First-principles data

We ran DFT (PBE) on Fe2BSb (P21) and found that its shortest bond length from Fe to its first coordination sphere is 1.981 Å and its distance from Fe to its farthest first-shell neighbor is 2.175 Å.
When FeCo2NiB4 (Pm) is calculated with DFT (PBE), the shortest bond length from Fe to its first coordination sphere is 2.094 Å and the distance from Fe to its farthest first-shell neighbor is 2.156 Å.
We ran DFT (PBE) on MnFe3 (C2/m) (remark: doubtful) and found that its shortest bond length from Fe to its first coordination sphere is 2.485 Å and its distance from Fe to its farthest first-shell neighbor is 2.539 Å.
When Fe3NiB4 (Pm) is calculated with DFT (PBE), the shortest bond length from Fe to its first coordination sphere is 2.115 Å and the distance from Fe to its farthest first-shell neighbor is 2.170 Å.
We ran DFT (r2SCAN) on NaFeSn2O6 (C2/c) (remark: not the ground state) and found that its shortest bond length from Fe to its first coordination sphere is 2.014 Å and its distance from Fe to its farthest first-shell neighbor is 2.079 Å.
When Fe5Pt2Ni3 (P2/m) is calculated with DFT (PBEsol), the shortest bond length from Fe to its first coordination sphere is 2.451 Å and the distance from Fe to its farthest first-shell neighbor is 2.688 Å.